DFT results

Formula	Space group	System	Functional	3rd-order/2nd-order force ratio in percent for thermal displacements with classical statistics	Percent of heat-carrying phonon scattering due to four-phonon processes	Coherences' conductivity κC as a percentage of total lattice thermal conductivity
zinc tantalate	P321	evaluated at temperature T = 600 K	r2SCAN meta-GGA	21	11	36